Calculated properties

Task: estimate the ωB97M-V/SMD//B3LYP-D4 result for hydrolysis of the Si–N bond in the silicon nitride cluster model SiF3-NHSi(NH2)3 by water in aqueous solution (associative route in pure H₂O, 3 explicit waters in addition to the reactants) (remark: this method missed its lab check).
Answer: Gibbs energy of the product complex relative to the separated reactants (25 °C) -49.8 kJ/mol

Q: What does rev-vdW-DF2 give for the band of the Al-N stretch of NH2 bonded to Al (mixed with the motion of the slab's own bonds; the lower in wavenumber of 2 such; 5 modes per cell) at the reacting site before the step N-H* + HfCl4 → N-HfCl3* + HCl on AlN(10-10) with all Al on-top sites singly occupied by NH2 and all N on-top sites by H (0.9 nm² surface cell) (remark: not checked against measurements)?
A: The infrared intensity (per cell, field normal to the surface) is 0.0 km/mol.

Task: estimate the rev-vdW-DF2 result for the band of the O-H stretch of weakly hydrogen-bonded OH bonded to Si (the higher in wavenumber of 2 such; 3 modes per cell) at the reacting site before the step O-HfCl3* + Me2NNH2 → O-HfCl2(NHNMe2)* + HCl (earlier: HfCl4 binds at O-H and loses Cl as HCl) on hydroxylated α-cristobalite SiO2(101) (single silanols, 4.9 OH/nm²) (1.6 nm² surface cell).
Answer: mean length of the stretching bonds 0.975 Å

Task: estimate the r2SCAN ΔSCF on r2SCAN+rVV10 geometries result for a surface Ga atom (bonded to 3 O, and to N of the adsorbate; 0.1 Å below the adsorbate-free surface's top heavy atom; one of 2 alike) beside intact adsorbed SiMe2(NMe2)2 on clean β-Ga2O3(010) slab (surface concentration Γ = 0.73 nm⁻²) (remark: its lab check passed, but had no case like this; the surface is metastable, as it has a lower form; its calibration, in a metal, may not carry over; at best metastable, as a reacted form is lower).
Answer: core-level Ga 2p3/2 binding energy (from the vacuum level of the adsorbate-free surface, calibrated to one measured line) 1123.12 eV

Q: What does non-spin-polarized r2SCAN+rVV10//rev-vdW-DF2 in VASP give for the CHCHCCHCH2CHC* + O* → CCHCH2CHCCHC* + OH* step on the (111) surface of Pt (remark: the same calculation in rev-vdW-DF2 missed its lab check; these minima needn't be the lowest)?
A: The forward barrier from the local minimum just before the transition state is 1.442 eV and the reverse barrier from the local minimum just after the transition state is 1.277 eV.

Q: What does r2SCAN meta-GGA give for B on O's site in ZnInGaO4 in R3m (ordered model, (3 Ga + 1 Zn)-coordinated O site, charge +3, B relaxed off the site, like an interstitial beside a vacancy) (remark: its structure depends on the supercell's size)?
A: The distance from B to Ga (the 3rd nearest Ga among the neighbors of B and of its starting site) is 4.07 Å and the stretching force constant between B and Ga (the 3rd nearest Ga among the neighbors of B and of its starting site) is 0.3 eV/Å².

Q: What does RPBE give for W in Pm-3n (A15 crystal, stretched in the [111] direction, cell otherwise free to relax)?
A: The true tensile stress (at 15% tensile strain) is 27.0 GPa, the true tensile stress (at 17.5% tensile strain) is 27.3 GPa, the true tensile stress (at 20% tensile strain) is 27.1 GPa, the true tensile stress (at 22.5% tensile strain) is 26.9 GPa, the true tensile stress (at 25% tensile strain) is 27.1 GPa and the true tensile stress (at 27.5% tensile strain) is 27.4 GPa.

Task: estimate the r2SCAN+rVV10 result for the reaction O-H* + TiF4 → O-TiF3* + HF (first ligand exchange) on hydroxylated anatase TiO2(001) surface with a terminal OH density of 4.7 nm⁻² (1.28 nm² supercell).
Answer: zero-point correction to the adsorption energy before reaction 0.06 eV and zero-point correction to the reaction energy (from the separated reactants to the separated products) -0.02 eV

Task: estimate the PBEsol ΔSCF on r2SCAN+rVV10 geometries result for a Hf atom (bonded to 4 Cl, and to 2 O of the surface) of intact adsorbed HfCl4 on hydroxylated m-HfO2(-111) termination (per nm²: 2.3 terminal OH, 2.3 μ-OH, 2.3 H2O) (surface concentration Γ = 0.76 nm⁻²) (remark: not checked against measurements; a bond of the surface opens; less sure for a transition metal in a compound).
Answer: core-level Hf 4f7/2 binding-energy shift (relative to Hf bonded to 4 Cl in gaseous HfCl4) -2.36 eV

Task: estimate the HSE06 hybrid DFT result for oxygen interstitial close to the amorphous HfO2/amorphous SiO2 interface (on the amorphous HfO2 side of interface 1 at 1.3 Å, 3 Hf neighbours in the +1 state and 1 Hf + 1 Si in the -2 state) (remark: one site in one model; its depth differs with its charge).
Answer: net spin moment (charge state -2) 0.00 μB, length of the O atom's shortest bond, to Si (charge state -2) 1.663 Å and intrinsic atomic orbital (IAO) charge of the O atom (charge state -2) -0.81 e

Q: What does harmonic transition-state theory on optB88-vdW//rev-vdW-DF2 give for the surface reaction Ru(CH3C(O)CHC(CH2)O)(acac)2(ad) → Ru(acac)2(ad) + CH3C(O)CHC(CH2)O(ad) on Ru (10-11) (acac: acetylacetonate) (remark: the same calculation in rev-vdW-DF2 missed its lab check on barriers; close to its periodic image, so may depend on the cell's size)?
A: The log10 of the forward rate constant in s⁻¹ (200 °C) is 2.3, the log10 of the forward rate constant in s⁻¹ (300 °C) is 4.3 and the log10 of the forward rate constant in s⁻¹ (400 °C) is 5.7.

Q: What does r2SCAN+rVV10//rev-vdW-DF2 give for Hf(NH3)Cp2Cl2 adsorbed on Hf/N-terminated HfN(100) (remark: the same calculation in rev-vdW-DF2 missed its lab check; some starts fell apart, so it may be short-lived)?
A: The formation energy (against Hf(s), CH4(g), HCl(g), NH3(g) and H2(g)) is 5.27 eV.

Task: estimate the r2SCAN-D4/SMD//B3LYP-D4 result for NH2O⁻-mediated Ge–Si bond scission in the SiGe model cluster GeH(OH)2-SiH3 in water (3 added explicit waters, c(etchant) = 1 mol/L, along the associative path) (remark: this method missed its lab check; the change with temperature is unreliable; ωB97M-V's barriers for Ge and SiGe are far above those from measured etch rates).
Answer: log10 of the Eyring rate per bond in s⁻¹ (80 °C, 1 mol/L of etchant) -1.2

Q: What does r2SCAN ΔSCF on r2SCAN+rVV10 geometries give for a C atom (bonded to H and 2 C, and to Zr of the surface; one of 3 alike) of intact adsorbed MgCp2 on bare monoclinic ZrO2(-111) (coverage 0.75 per nm²) (remark: its lab check passed, but had no case like this; partly dissociated, with a bond stretched by over 18%)?
A: The core-level C 1s binding energy (from the vacuum level of the adsorbate-free surface, calibrated to one measured line) is 288.95 eV.

Q: What does ωB97M-V/SMD//B3LYP-D4 give for the aqueous cleavage of the Ti-N bond of TiF3-NH2 (a cluster model of the oxidised surface of a nitride of Ti) by HO2⁻ (keeping its O-O bond) (3 further explicit waters, etchant at 1 mol/L, an alternative to the lowest path found, a path on which the metal first binds the new group) (remark: this method missed its lab check; the metal has fewer neighbors than in many solids, so may react far more easily than its film; the metal may hold too few waters; ωB97M-V's barriers on metals are below measured ones)?
A: The Gibbs energy barrier at 25 °C (largest rise from the reactants or any minimum reached first) is 46.5 kJ/mol.

Task: estimate the TASK on r2SCAN+rVV10 geometries result for a w-Al0.67Sc0.33N(0001) capacitor (Mo(110) electrodes, shorted, V = 0) (8 cation planes thick, ordered alloy with zigzag chains of the rarer cation, bcc Mo strained to fit the film, single domain, with Y in place of all the outermost cations at its top interface, polarized toward the top interface) (remark: the same calculation in HSE06 missed its lab check; an interface reacted).
Answer: electron barrier (interface that the polarization points away from) 1.37 eV, electron barrier (interface that the polarization points toward) 2.21 eV, hole barrier (interface that the polarization points away from) 2.65 eV and hole barrier (interface that the polarization points toward) 1.80 eV

Q: What does PBEsol on r2SCAN geometries give for Ga solute atom at an Ti lattice site near the I2 SF on (0001) of Ti in P6_3/mmc (remark: not checked against measurements)?
A: The segregation energy (on the site nearest the fault plane, negative if bound) is -0.248 eV.

Task: estimate the DD-r2SCAN result for a vacancy of O in wurtzite BeO in P63mc (net spin 0 μB at charge 0 and 1 μB at charge -1) (remark: one charge is never the lowest (negative U); the carrier changes its orbital on the way; such barriers missed their lab check, and real ones can be far lower).
Answer: Marcus capture barrier (electron capture at charge 0) 0.01 eV

Task: estimate the r2SCAN meta-GGA result for C bound to the Si vacancy in NiSi in Pnma (C with 5 Ni neighbors, incl. vacancy formation, μ_C from diamond, μ_Si from pure Si) (remark: not checked against measurements).
Answer: solution energy (without zero-point energy) 3.34 eV

Q: What does PBEsol at r2SCAN's lattice give for interstitial F in bixbyite In2O3 in Ia-3 (charge -1, C3 symmetry, local vibrational mode: the highest of 2, mostly of atoms other than the defect's F, 2-fold degenerate) (remark: its lab check passed, but had no case like this; may lie within the host's longitudinal optical band)?
A: The harmonic wavenumber (80-site cell, one k-point) is 649 cm-1.

Task: estimate the rev-vdW-DF2//r2SCAN+rVV10 result for the removal of one surface atom as PdBr2(g) on Pd(111) surface carrying 7.6 adsorbed bromine atoms per nm², with no termination before adsorption (0.79 nm² supercell) (remark: not checked against measurements; a rebuilt layer, which a real surface needn't reach; an upper bound; its electronic state is in doubt; r2SCAN+rVV10's magnetism here may be an artefact).
Answer: removal energy (at the easiest site found, with any ligands taken from the surface) 2.74 eV

Task: estimate the LAK on r2SCAN geometries result for an In atom (neighbours O at 2.13, 2.15, 2.18 and 2.31 Å; H at 1.78 Å; nearest metal Ga at 3.18 Å; 1.78 Å from the defect) at an O vacancy holding one H (charge -1; as H on metal; the missing O was bonded to 2 In and 2 Ga; nearest metals Ga at 2.3 Å, In at 2.3 Å, Ga at 2.5 Å, In at 2.7 Å and Ga at 2.8 Å) in amorphous In-Ga mixed oxide with a molar In-to-Ga ratio of 1:1 (remark: such values missed their lab check, which had only other elements; a learned potential made the glass; it may ionize in a larger cell; metals trap two of the electrons, and in HSE06 such forms are almost never as stable as charge +1).
Answer: quadrupole coupling C_Q of ¹¹⁵In -266 MHz and field-gradient asymmetry η 0.64

Q: What does optB86b-vdW on r2SCAN geometries give for Nb_i migration in WSi2 in I4/mmm (remark: not checked against measurements; may not be converged with the cell's size)?
A: The solution energy at the highest saddle (against bulk Nb) is 9.14 eV.

Q: What does PBEsol ΔSCF on r2SCAN+rVV10 geometries give for an N atom (in C11H24HfN3; bonded to H, 2 C and Hf) of reacted HfCp(NMe2)3 (turned into C11H24HfN3 (with H from the slab, on O)) on β-Si3N4 (0001) facet functionalized with OH at 6.0/nm² and NH at 6.0/nm² (surface concentration Γ = 0.67 nm⁻²) (remark: its lab check passed, but had no case like this; the surface is metastable, as it has a lower form; other products may be lower)?
A: The core-level N 1s binding energy (from the vacuum level of the adsorbate-free surface, calibrated to one measured line) is 405.39 eV and the core-level N 1s binding-energy shift (relative to the substrate's own line) is 2.48 eV.

Q: What does r2SCAN+rVV10 give for the reaction Si-H + H2S → Si-SH + H2 of one molecule with one Si-H bond in hydrogenated a-Si containing 10 atomic percent hydrogen (represented by H12Si108) (d(Si–H) = 1.5 Å for a single typical bond, attacked Si: 1 H, 3 Si, leaving H: 1 Si) (remark: not checked against measurements; a learned potential made the glass; other bonds change too; some cells of the glass have a lower form)?
A: The energy of the molecule beside the bond before it reacts (relative to the free gas and the empty glass) is -0.33 eV.

Task: estimate the rev-vdW-DF2 result for the dissociation of adsorbed MoOCl4 into adsorbed MoOCl3 and Cl on H-covered, Si-terminated tetragonal MoSi2(112) (7.3 H nm⁻²) (supercell area of 1.24 nm²) (remark: this method missed its lab check on clean surfaces' barriers; the saddle has no imaginary mode on a rigid slab; the surface itself rearranges; the layer rearranges into a higher form than its reference, and a lower one may exist; any barrier to entering the layer is left out).
Answer: energy of the transition state relative to the gas-phase reactant -2.04 eV

Task: estimate the r2SCAN meta-GGA result for a Li atom occupying a Zr lattice site in TiZrPb2O6 in R3m.
Answer: Bader charge of the Li atom (defect charge -1) 0.90 e and Bader charge of the Li atom (defect charge -3) 0.90 e

Task: estimate the DFT (PBEsol) result for zinc blende ZnO with La on 8.33% of the cation sites and compensating vacancies on 4.17% of the cation sites (stress-free, one quasi-random Zn42La4O48 cell) (remark: the same calculation in HSE06 missed its lab check).
Answer: calculated band gap (counting any defect levels) 1.05 eV

Task: estimate the G0W0@ωB97X-D3(BJ)//ωB97X-D3(BJ) result for gaseous TiPh(OMe)3 (name: trimethoxo(phenyl)titanium) (remark: not checked against measurements).
Answer: binding energy of occupied level 13 (counted from the highest, with levels of like energy grouped) 15.4 eV, binding energy of occupied level 14 (counted from the highest, with levels of like energy grouped) 15.4 eV, binding energy of occupied level 15 (counted from the highest, with levels of like energy grouped) 15.6 eV, binding energy of occupied level 16 (counted from the highest, with levels of like energy grouped) 16.7 eV, binding energy of occupied level 17 (counted from the highest, with levels of like energy grouped) 18.7 eV and binding energy of occupied level 18 (counted from the highest, with levels of like energy grouped) 19.1 eV

Q: What does RPBE//rev-vdW-DF2 give for the reaction CoH(PF3)4* → CoH(PF3)3* + PF3* on Si-terminated CoSi2(111) precovered with 4.0 CH3 per nm² (1.49 nm² cell) (remark: the barrier may be too high, as the path starts above the reactants' lowest state; the layer rearranges into a higher form than its reference, and a lower one may exist; the reactant is unbound in this method, so this means little)?
A: The activation barrier from the adsorbed reactant is 2.21 eV.

Q: What does r2SCAN meta-GGA give for the complex formed by a Mg atom occupying a Si lattice site and a Mg atom occupying a Si lattice site in 4H-SiC in P6_3mc (hexagonal and quasi-cubic Si sites, net spin 5 μB at charge +1 and 4 μB at charge 0, metastable configuration at charge 0) (remark: the spin is unsure; one charge would lose its carrier to a band; this method missed its lab check)?
A: The transition level above valence band (+1/0) is 0.00 eV and the transition level below conduction band (+1/0) is 2.61 eV.

Task: estimate the LAK on r2SCAN geometries result for an O atom (bonded to 4 In; 3.75 Å from the defect) at interstitial H (charge +1; as a hydroxyl; nearest metals Ga at 2.6 Å, In at 2.6 Å, In at 2.8 Å, In at 3.0 Å and In at 3.3 Å) in amorphous In-Ga-Zn-O (In:Ga:Zn = 4:1:1) (remark: such values missed their lab check; a learned potential made the glass; the structure isn't a minimum in HSE06; includes a lasting rearrangement of the glass).
Answer: quadrupole coupling C_Q of ¹⁷O -2.99 MHz